First-principles data

Crystal	Space group	System	Functional	Remark	Isotropic ²⁷Al hyperfine coupling a [MHz]	Axial ²⁷Al hyperfine coupling b (A∥ = a + 2b) [MHz]
wurtzite AlN	P63mc	N on Al's site, charge -3, spin 1/2, about C1 symmetry, nucleus: Al with 4 N at 1.83 to 1.90 Å, 3.64 Å from the atom with the most spin	DD-PBE0 on HSE06 geometries	the isotropic part lacks core polarization	5.00	0.47
alpha-alumina	R-3c	N atom occupying an O lattice site, charge +2, spin 1/2, about C1 symmetry, nucleus: Al with 6 O at 1.84 to 2.04 Å, 2.88 Å from the atom with the most spin	DD-PBE0 on HSE06 geometries	the isotropic part lacks core polarization	12.9	2.04